Relaxed structures from a DFT study of a free-standing (001) film of 6 cation layers cut from polar orthorhombic (Pca21) Hf0.5Zr0.5O2; polar axis c, Hf and Zr in alternate planes, 1×2 cell, with 2 × (OH⁻ added on the positive face and H⁺ added on the negative face), doped with 1 N for O and 1 F for O per 53 Å² cell

They can include metastable forms, forms that only their symmetry keeps from distorting, and reference structures, such as a clean host or a free molecule. Many lattices were held, and may come from another functional. Learned potentials proposed many of the starting structures, and made any amorphous part.

A film (1 F, 4 H, 12 Hf, 1 N, 48 O and 12 Zr atoms), relaxed in r2SCAN+rVV10:
78
Lattice="5.0381 0 0 -0.0032 10.4978 0 0 0 31" pbc="T T F"
H 2.713 0.773 6.981
H 1.544 1.905 7.147
N 2.123 1.244 7.663
O 2.643 4.165 8.02
O 0.428 8.767 8.416
F 4.834 6.199 8.691
O 0.26 3.303 8.959
Zr 3.469 2.611 9.095
Hf 1.09 0.02 9.166
O 4.317 0.697 9.23
Hf 1.359 4.929 9.249
Zr 4.099 8.025 9.601
O 2.435 6.594 10.249
O 2.599 9.274 10.224
O 2.067 1.363 10.45
O 2.698 3.933 10.533
O 0.161 9.568 10.973
O 0.433 4.684 11.249
O 4.719 7.156 11.275
O 4.448 2.135 11.458
Hf 3.624 0.314 11.556
Zr 1.494 8.05 11.715
Zr 1.264 2.826 11.791
Hf 3.666 5.373 11.763
O 2.773 9.275 12.841
O 2.349 6.601 12.934
O 2.267 1.314 12.959
O 2.744 3.998 13.03
O 4.669 0.581 13.547
O 0.497 8.501 13.613
O 4.663 5.871 13.656
O 0.468 3.265 13.754
Zr 3.728 2.381 14.175
Zr 3.77 7.702 14.216
Hf 1.37 10.316 14.223
Hf 1.377 5.067 14.286
O 2.368 1.197 15.477
O 2.812 3.853 15.548
O 2.361 6.481 15.481
O 2.771 9.114 15.455
O 4.716 1.889 16.049
O 0.456 4.601 16.143
O 4.687 7.189 16.086
O 0.413 9.815 16.119
Zr 1.382 2.754 16.717
Hf 3.731 5.4 16.747
Zr 1.391 8.029 16.727
Hf 3.717 0.181 16.76
O 2.363 1.381 18.019
O 2.376 6.618 18.002
O 2.76 9.257 18.001
O 2.816 4.028 18.167
O 0.41 3.237 18.478
O 4.764 5.981 18.526
O 0.404 8.555 18.633
O 4.676 0.718 18.656
Hf 1.348 5.028 19.245
Zr 3.737 7.66 19.246
Hf 1.354 10.348 19.226
Zr 3.763 2.503 19.417
O 2.283 1.141 20.521
O 2.322 6.451 20.527
O 2.677 9.074 20.475
O 4.967 4.271 20.579
O 2.456 3.872 20.904
O 0.214 9.663 21.235
O 4.603 1.783 21.302
O 4.73 6.992 21.282
Hf 3.446 0.042 21.772
Hf 3.746 5.325 21.815
Zr 1.47 8.037 21.78
Zr 0.935 2.983 22.018
O 2.517 9.259 23.003
O 2.276 1.628 23.076
O 4.85 4.203 23.106
O 2.293 6.332 23.064
H 2.13 1.305 23.97
H 2.348 6.426 24.019
